Computed values

[AM05] La2C2N4ClF [Pm, monoclinic] (remark: doubtful: the cell and its end members may not have kept one structure): energy of mixing from LaCN2F and LaCN2Cl in the P21/m structure = 41.42 meV/atom